When Ge2Re4Sc (space group P4_2/mnm) is calculated with r2SCAN meta-GGA, the E_f is -0.22 eV/atom.

We ran r2SCAN+rVV10 on AsSbTe3 (space group P31c) and found that its E_f is -0.04 eV/atom.